[DFT-LDA] Re2AlB2 (Cmmm), (110) surface, 5.8 Å film: density of states within about 0.2 eV of the Fermi level = 0.777 states/eV per atom
[MACE-MPA-0 (machine-learned potential)] ordered In₀.₅Al₀.₅As₀.₂₅Sb₀.₇₅ (Pmm2), neutral arsenic on the aluminum site (AsAl) (next to 2 As and 2 Sb), 32-atom simulation cell, with respect to the elemental phases: formation energy = 1.24 eV
[PET-OMAD-S (machine-learned potential)] ordered Hf₀.₅ZrTi₀.₅N (Amm2): volume = 14.6 Å³ per atom
[r2SCAN+rVV10] ordered Tl₃Ta₀.₅Nb₀.₅Se₄ (P4̄3m) (remark: doubtful: it includes the strain energy of another functional's geometry): energy of mixing from Tl3NbSe4 and Tl3TaSe4 in the I-43m structure = 0.133 meV/atom
[HSE06@PBE] InGaS3 (Cm), (010) surface, 7.7 Å film: ionization energy = 7.07 eV
[MS2] Cd2I3Cl (R-3m), sheet, 3 layers: electron effective mass = 0.44 electron masses
[DFT (PBEsol)] SnSi₅Ge₆ (P3m1), neutral oxygen interstitial defect (Oᵢ), cell size N_atoms = 36: largest shift of a host atom = 0.627 Å
[HSE06 hybrid DFT] ZrO2 (P42/nmc), (100) surface, 9.0 Å film: theoretical band gap = 4.50 eV; vs expt.: bulk ZrO2 (tetragonal, P42/nmc): band gap = 5.8 eV
[DFT (PBE)] B20 cobalt monosilicide, nickel dopant on a cobalt site (NiCo), substitution level 1/16: lattice constant a = 4.433 Å, mean distance from the doped site to its 13 nearest neighbours = 2.545 Å, change in volume per atom = 0.221 %
[r2SCAN meta-GGA] CoP (Pnma), (100) surface, 12.5 Å film: work function = 5.19 eV
[r2SCAN+D3(BJ)] antifluorite magnesium germanide, indium dopant on a germanium site (InGe), substitution level 1/16 (remark: doubtful: it includes the strain energy of another functional's geometry): substitution energy = 1.34 eV
[DFT (PBE)] Pb₂Na₃(1 1 0) surface (C2/m), 15.2 Å slab: work function = 2.76 eV
[DFT (PBE)] AlNbTiC (P3̄m1), neutral niobium on the titanium site (NbTi), cell size N_atoms = 32: density of states within about 0.4 eV of the Fermi level = 0.341 states/eV per atom
[DFT (PBEsol)] Ni₂CoSi₆ (Immm): volume = 12.7 Å³ per atom
[DFT (PBEsol)] ZrHf₇CN₇ (P1), chlorine dopant on a nitrogen site (ClN) (site 1 of 7), substitution level 1/14: density of states within about 0.4 eV of the Fermi level = 0.251 states/eV per atom
[DFT-LDA] CaSi₂ (calcium disilicide) (P4₃32), neutral calcium on the silicon site (CaSi), in the silicon-rich limit, using a cell of 24 atoms (remark: doubtful: it includes the strain energy of another functional's geometry): formation energy = 1.98 eV